When cleavage of bromine from surface-bound AlBr₂Cl, with AlBrCl and Br both staying adsorbed, on Al₃Ti(110) terminated by aluminum is calculated with harmonic transition-state theory on r2SCAN+rVV10//rev-vdW-DF2 (remark: the same calculation in rev-vdW-DF2 missed its lab check on barriers), the log10 of the forward rate constant in s⁻¹ (200 °C) is 11.0, the log10 of the forward rate constant in s⁻¹ (300 °C) is 11.2, the log10 of the forward rate constant in s⁻¹ (400 °C) is 11.4, the log10 of the backward rate constant in s⁻¹ (300 °C, per site at unit coverages) is 11.8 and the log10 of the reaction probability per collision from the gas (300 °C) is 0.0.
When the reaction RhCp(CO)2* → RhCp(CO)* + CO* on Rh(111) precovered with 12.7 H per nm² (supercell area of 1.57 nm²) is calculated with harmonic transition-state theory on RPBE//rev-vdW-DF2 (remark: may be too fast, as any rise to the separated fragments isn't counted), the log10 of the forward rate constant in s⁻¹ (200 °C) is 11.1, the log10 of the forward rate constant in s⁻¹ (300 °C) is 11.5, the log10 of the forward rate constant in s⁻¹ (400 °C) is 11.7 and the log10 of the reaction probability per collision from the gas (300 °C, if the layer doesn't block it) is -1.3.
When the reaction cyclo[CCCHCHCH]* → CHCHCHCC* on Ni/Si-terminated NiSi(111) precovered with 13.0 Si per nm² (1.16 nm² cell) is calculated with harmonic transition-state theory on RPBE//rev-vdW-DF2 (remark: the surface itself rearranges), the log10 of the forward rate constant in s⁻¹ (200 °C) is -9.8, the log10 of the forward rate constant in s⁻¹ (300 °C) is -5.8, the log10 of the forward rate constant in s⁻¹ (400 °C) is -3.0 and the log10 of the backward rate constant in s⁻¹ (300 °C) is 4.1.
When the reaction cyclo[C(CHC)CHCHCHCH]* → cyclo[C(CHC)CCHCHCH]* + H* on Al-terminated RuAl(100) is calculated with harmonic transition-state theory on rev-vdW-DF2 (remark: this method missed its lab check on barriers; the program warned about an electronic state), the log10 of the forward rate constant in s⁻¹ (200 °C) is -2.3, the log10 of the forward rate constant in s⁻¹ (300 °C) is 0.2, the log10 of the forward rate constant in s⁻¹ (400 °C) is 2.0 and the log10 of the backward rate constant in s⁻¹ (300 °C, per site at unit coverages) is 3.2.
When the reaction SiH2I2* → SiH2I* + I* on Si-terminated PtSi(011) (axes b < a < c) precovered with 6.3 Cl per nm² (supercell area of 1.58 nm²) is calculated with harmonic transition-state theory on rev-vdW-DF2 (remark: this method missed its lab check on clean surfaces' barriers; the surface itself rearranges; the barrier may be too high, as the path starts above the reactants' lowest state; the layer rearranges into a higher form than its reference, and a lower one may exist), the log10 of the forward rate constant in s⁻¹ (200 °C) is -3.1, the log10 of the forward rate constant in s⁻¹ (300 °C) is -0.6, the log10 of the forward rate constant in s⁻¹ (400 °C) is 1.2 and the log10 of the backward rate constant in s⁻¹ (300 °C, per site at unit coverages) is 2.8.
We ran harmonic transition-state theory on RPBE//rev-vdW-DF2 on the reaction MoCp2* → Mo(Cp)* + (Cp)* on Mo(321) (remark: the barrier may be too low, as DFT didn't follow the whole path) and found that its log10 of the forward rate constant in s⁻¹ (200 °C) is 10.2, its log10 of the forward rate constant in s⁻¹ (300 °C) is 10.7, its log10 of the forward rate constant in s⁻¹ (400 °C) is 11.0 and its log10 of the backward rate constant in s⁻¹ (300 °C, per site at unit coverages) is 4.5.
When the dissociation of adsorbed HCl into adsorbed Cl and H on the Ni-terminated δ-Ni₂Si(100) surface (lattice parameters b < a < c) is calculated with harmonic transition-state theory on optB88-vdW//rev-vdW-DF2 (remark: the same calculation in rev-vdW-DF2 missed its lab check on barriers; the saddle is mainly another motion than the bond's breaking), the log10 of the forward rate constant in s⁻¹ (200 °C) is 12.4, the log10 of the forward rate constant in s⁻¹ (300 °C) is 12.5, the log10 of the forward rate constant in s⁻¹ (400 °C) is 12.5, the log10 of the backward rate constant in s⁻¹ (300 °C, per site at unit coverages) is 4.4 and the log10 of the reaction probability per collision from the gas (300 °C) is 0.0.
When CHC(O)CHCC(C)CC(ads) → CCC(C)CCHC(C)O(ads) + H(ads) on the Ru(101̄1) surface is calculated with harmonic transition-state theory on RPBE//rev-vdW-DF2, the log10 of the forward rate constant in s⁻¹ (200 °C) is 11.7, the log10 of the forward rate constant in s⁻¹ (300 °C) is 12.2, the log10 of the forward rate constant in s⁻¹ (400 °C) is 12.5 and the log10 of the backward rate constant in s⁻¹ (300 °C, per site at unit coverages) is 6.0.
We ran harmonic transition-state theory on r2SCAN+rVV10//rev-vdW-DF2 on the bond-breaking step that turns adsorbed AlH₃F into adsorbed AlH₂F plus hydrogen adatom on Al/Rh-terminated RhAl(110) (remark: the same calculation in rev-vdW-DF2 missed its lab check on barriers) and found that its log10 of the forward rate constant in s⁻¹ (200 °C) is 12.6, its log10 of the forward rate constant in s⁻¹ (300 °C) is 12.7, its log10 of the forward rate constant in s⁻¹ (400 °C) is 12.8 and its log10 of the backward rate constant in s⁻¹ (300 °C, per site at unit coverages) is 7.7.
We ran harmonic transition-state theory on RPBE//rev-vdW-DF2 on the reaction Hf(N(CH3)2)2N* + H* → Hf(N(CH3)2)N* + HN(CH3)2* on Hf/N-terminated HfN(100) (remark: the program warned about an electronic state; the saddle is only one stage's, and another may be higher; a much lower path may exist; DFT didn't follow the whole path) and found that its log10 of the forward rate constant in s⁻¹ (200 °C, per site at unit coverages) is -14.6, its log10 of the forward rate constant in s⁻¹ (300 °C, per site at unit coverages) is -9.7, its log10 of the forward rate constant in s⁻¹ (400 °C, per site at unit coverages) is -6.3 and its log10 of the backward rate constant in s⁻¹ (300 °C, per site at unit coverages) is 3.3.
We ran harmonic transition-state theory on rev-vdW-DF2 on the reaction NH2* → NH* + H* on Ir(211) precovered with 9.1 NH per nm² (1.09 nm² cell) (remark: this method missed its lab check on clean surfaces' barriers; the layer rearranges into a higher form than its reference, and a lower one may exist) and found that its log10 of the forward rate constant in s⁻¹ (200 °C) is 2.6, its log10 of the forward rate constant in s⁻¹ (300 °C) is 4.4, its log10 of the forward rate constant in s⁻¹ (400 °C) is 5.7 and its log10 of the backward rate constant in s⁻¹ (300 °C, per site at unit coverages) is 9.2.
We ran harmonic transition-state theory on RPBE//rev-vdW-DF2 on the surface reaction CCCCC(ads) → CCCC(ads) + C(ads) on aluminum-terminated γ-TiAl(110) (remark: the saddle has no imaginary mode on a rigid slab) and found that its log10 of the forward rate constant in s⁻¹ (200 °C) is -5.8, its log10 of the forward rate constant in s⁻¹ (300 °C) is -2.4, its log10 of the forward rate constant in s⁻¹ (400 °C) is -0.1 and its log10 of the backward rate constant in s⁻¹ (300 °C, per site at unit coverages) is 2.2.
When the bond scission of adsorbed SiCl₃N(CH₃)₂ that gives N(CH₃)₂* and SiCl₃* on the Si-terminated (101̄2) surface of NbSi₂ is calculated with harmonic transition-state theory on r2SCAN+rVV10//rev-vdW-DF2 (remark: the same calculation in rev-vdW-DF2 missed its lab check on barriers), the log10 of the forward rate constant in s⁻¹ (200 °C) is -1.6, the log10 of the forward rate constant in s⁻¹ (300 °C) is 0.8, the log10 of the forward rate constant in s⁻¹ (400 °C) is 2.5, the log10 of the backward rate constant in s⁻¹ (300 °C, per site at unit coverages) is -6.4 and the log10 of the reaction probability per collision from the gas (300 °C) is -11.0.
When the surface reaction Al(Me-amd)Cl₂(ads) → Al(Me-amd)Cl(ads) + Cl(ads) on IrAl(110) with Al/Ir termination (Me-amd: N,N'-dimethylacetamidinate) is calculated with harmonic transition-state theory on RPBE//rev-vdW-DF2, the log10 of the forward rate constant in s⁻¹ (200 °C) is 9.9, the log10 of the forward rate constant in s⁻¹ (300 °C) is 10.6, the log10 of the forward rate constant in s⁻¹ (400 °C) is 11.0, the log10 of the backward rate constant in s⁻¹ (300 °C, per site at unit coverages) is 11.0 and the log10 of the reaction probability per collision from the gas (300 °C) is -9.3.
We ran harmonic transition-state theory on optB88-vdW//rev-vdW-DF2 on cleavage of hydrogen from surface-bound CHOH, with HCO and H both staying adsorbed, on CoSi₂(111) terminated by silicon (remark: the same calculation in rev-vdW-DF2 missed its lab check on barriers) and found that its log10 of the forward rate constant in s⁻¹ (200 °C) is 8.0, its log10 of the forward rate constant in s⁻¹ (300 °C) is 8.9, its log10 of the forward rate constant in s⁻¹ (400 °C) is 9.6 and its log10 of the backward rate constant in s⁻¹ (300 °C, per site at unit coverages) is 4.3.
When the reaction SiH2I2* → SiH2I* + I* on Si-terminated tetragonal MoSi2(112) precovered with 12.1 O per nm² (1.24 nm² cell) is calculated with harmonic transition-state theory on RPBE//rev-vdW-DF2 (remark: the surface itself rearranges; the layer has a lower arrangement that the search missed; the barrier may be too high, as the path starts above the reactants' lowest state; the layer rearranges into a higher form than its reference, and a lower one may exist; may include a further rebuilding of the surface; the reactant is unbound in this method, so this means little), the log10 of the forward rate constant in s⁻¹ (200 °C) is -25.7, the log10 of the forward rate constant in s⁻¹ (300 °C) is -19.0 and the log10 of the forward rate constant in s⁻¹ (400 °C) is -14.3.
When the reaction CH3CHCH* → CH3CCH* + H* on Cu(111) is calculated with harmonic transition-state theory on optB88-vdW//rev-vdW-DF2 (remark: the same calculation in rev-vdW-DF2 missed its lab check on barriers), the log10 of the forward rate constant in s⁻¹ (200 °C) is 3.7, the log10 of the forward rate constant in s⁻¹ (300 °C) is 5.3, the log10 of the forward rate constant in s⁻¹ (400 °C) is 6.4 and the log10 of the backward rate constant in s⁻¹ (300 °C, per site at unit coverages) is 6.3.
When the elementary step CNH* → NH* + C* on Al-terminated θ-phase CuAl₂(001) is calculated with harmonic transition-state theory on rev-vdW-DF2 (remark: this method missed its lab check on barriers), the log10 of the forward rate constant in s⁻¹ (200 °C) is 3.1, the log10 of the forward rate constant in s⁻¹ (300 °C) is 4.9, the log10 of the forward rate constant in s⁻¹ (400 °C) is 6.1 and the log10 of the backward rate constant in s⁻¹ (300 °C, per site at unit coverages) is -6.7.
When the reaction Si3H8* → SiH3SiH2* + SiH3* on Si-terminated C54-TiSi2(111) precovered with 8.8 Si per nm² (supercell area of 1.36 nm²) is calculated with harmonic transition-state theory on optB88-vdW//rev-vdW-DF2 (remark: the same calculation in rev-vdW-DF2 missed its lab check on clean surfaces' barriers), the log10 of the forward rate constant in s⁻¹ (200 °C) is 2.0, the log10 of the forward rate constant in s⁻¹ (300 °C) is 3.8, the log10 of the forward rate constant in s⁻¹ (400 °C) is 5.0, the log10 of the backward rate constant in s⁻¹ (300 °C, per site at unit coverages) is -3.2 and the log10 of the reaction probability per collision from the gas (300 °C) is -7.7.
When the reaction Ni(dmap)* + H* → Ni* + Hdmap* on Ni(111) (Hdmap: 1-dimethylamino-2-propanol, dmap: 1-dimethylamino-2-propoxide) is calculated with harmonic transition-state theory on r2SCAN+rVV10//rev-vdW-DF2 (remark: the same calculation in rev-vdW-DF2 missed its lab check on barriers), the log10 of the forward rate constant in s⁻¹ (200 °C, per site at unit coverages) is -5.9, the log10 of the forward rate constant in s⁻¹ (300 °C, per site at unit coverages) is -2.6, the log10 of the forward rate constant in s⁻¹ (400 °C, per site at unit coverages) is -0.3 and the log10 of the backward rate constant in s⁻¹ (300 °C, per site at unit coverages) is 10.1.
We ran harmonic transition-state theory on r2SCAN+rVV10//rev-vdW-DF2 on the reaction NHCHCHN* → NCHCHN* + H* on Al/Ni-terminated NiAl(110) (remark: the same calculation in rev-vdW-DF2 missed its lab check on barriers) and found that its log10 of the forward rate constant in s⁻¹ (200 °C) is 3.4, its log10 of the forward rate constant in s⁻¹ (300 °C) is 5.0, its log10 of the forward rate constant in s⁻¹ (400 °C) is 6.2 and its log10 of the backward rate constant in s⁻¹ (300 °C, per site at unit coverages) is 2.3.
When the elementary step CH₃CH₂CH* → CH₃CH₂C* + H* on the Si-terminated (210) surface of TiSi (cell with b < c < a) is calculated with harmonic transition-state theory on optB88-vdW//rev-vdW-DF2 (remark: the same calculation in rev-vdW-DF2 missed its lab check on barriers), the log10 of the forward rate constant in s⁻¹ (200 °C) is 4.3, the log10 of the forward rate constant in s⁻¹ (300 °C) is 5.9, the log10 of the forward rate constant in s⁻¹ (400 °C) is 7.0 and the log10 of the backward rate constant in s⁻¹ (300 °C, per site at unit coverages) is 8.4.
We ran harmonic transition-state theory on r2SCAN+rVV10//rev-vdW-DF2 on cleavage of iodine from surface-bound SiClI, with SiCl and I both staying adsorbed, on TaSi₂(101̄2) terminated by silicon (remark: the same calculation in rev-vdW-DF2 missed its lab check on barriers) and found that its log10 of the forward rate constant in s⁻¹ (200 °C) is 12.3, its log10 of the forward rate constant in s⁻¹ (300 °C) is 12.3 and its log10 of the forward rate constant in s⁻¹ (400 °C) is 12.4.
We ran harmonic transition-state theory on rev-vdW-DF2 on the bond-breaking step that turns adsorbed Ti(NH)Br into adsorbed Ti(NH) plus bromine adatom on N/Ti-terminated TiN(100) (remark: this method missed its lab check on barriers) and found that its log10 of the forward rate constant in s⁻¹ (200 °C) is -1.0, its log10 of the forward rate constant in s⁻¹ (300 °C) is 1.4, its log10 of the forward rate constant in s⁻¹ (400 °C) is 3.0 and its log10 of the backward rate constant in s⁻¹ (300 °C, per site at unit coverages) is 12.8.